Calculated properties

With r2SCAN meta-GGA, we obtain for Ag in contact with InGaP$_2$(001) an interface energy E$_{int}$ of 0.80 J m-2. With r2SCAN meta-GGA, we obtain for Lu in contact with c-BN(001) an interface energy E$_{int}$ of 0.76 J m-2. With r2SCAN meta-GGA, we obtain for TaN in contact with InAlAs$_2$(001) an interface energy E$_{int}$ of 0.36 J m-2. Calculations on Lu on InGaAs2(110) with r2SCAN meta-GGA yield an interface energy E$_{int}$ of -3.70 J m-2. Calculations on GdB2 on GaN(000-1) with r2SCAN meta-GGA yield an interface energy E$_{int}$ of -0.01 J m-2. Calculations on NbN in contact with ZnS(001) with r2SCAN meta-GGA yield an interface energy E$_{int}$ of 0.54 J m-2. Calculations on Tb in contact with AlGaN$_2$(000$\bar{1}$) with r2SCAN meta-GGA yield an interface energy E$_{int}$ of -2.12 J m-2. Calculations on Dy in contact with AlN(000$\bar{1}$) with r2SCAN meta-GGA yield an interface energy E$_{int}$ of 0.08 J m-2. With r2SCAN meta-GGA, we obtain for Y$_3$Si$_5$ in contact with AlGaAs$_2$(110) an interface energy E$_{int}$ of 0.10 J m-2. With r2SCAN meta-GGA, we obtain for Ni$_2$In in contact with ZnO(10$\bar{1}$0) an interface energy E$_{int}$ of 0.92 J m-2. Calculations on MoN in contact with GaP(110) with r2SCAN meta-GGA yield an interface energy E$_{int}$ of 0.59 J m-2. With r2SCAN meta-GGA, we obtain for Er$_2$Pt in contact with InGaAs$_2$(001) an interface energy E$_{int}$ of -1.42 J m-2.